Calculated properties

## magnesium dioxide [#205], (110) surface plane, 5.1 Å film
r2SCAN results
CBM depth below vacuum: 2.4 eV

## orthorhombic indium(III) tungstate, (100) surface plane, 13.5 Å film
HSE06 results
CBM depth below vacuum: 3.7 eV

## CoPS [P21/c], (010) surface, 13.4 Å film
r²SCAN+rVV10 results
CBM depth below vacuum: 4.9 eV

## KTlS [#11], (100) surface plane, 22.2 Å film
PBEsol results
CBM depth below vacuum: 1.9 eV